DFT results

HISS run on Bi4MgO8 [P-1, triclinic] finished: computed Eg = 2.66 eV
r2SCAN run on NiCdC2O6 [R-3, rhombohedral], under biaxial strain of +2% in the (0001) plane, other dimensions fixed (remark: without LO-TO splitting) finished: top zone-centre optical mode = 1391 cm^-1
HSE06 run on NiTiSrAs2 [I-4m2, tetragonal] (remark: doubtful) finished: computed direct gap Eg,dir = 0.658 eV
SevenNet-0+D3(BJ) (machine-learned potential) run on TiAs2O6F2 [P-3, trigonal] finished: wavenumber of the lowest-lying optical phonon at the Brillouin zone centre (negative if imaginary) = 89.78 cm^-1
rSCAN run on ordered LiCd0.5Zn0.5Sb [R3m, rhombohedral] (remark: doubtful: it includes the strain energy of another functional's geometry) finished: formation enthalpy = -0.44 eV/atom
PET-OMAD-S (machine-learned potential) run on ordered Mg0.5Hg0.5O [Pmmn, orthorhombic] finished: wavenumber of the lowest-lying optical phonon at the Brillouin zone centre (negative if imaginary) = 40.00 cm^-1
PBEsol run on ordered LiSn0.5Ge0.5Se0.5S1.5 [Cm, monoclinic] finished: me* = 0.33 m_0
PBEsol run on AlGa2SbTe3 [Cm, monoclinic] finished: bulk modulus B = 32 GPa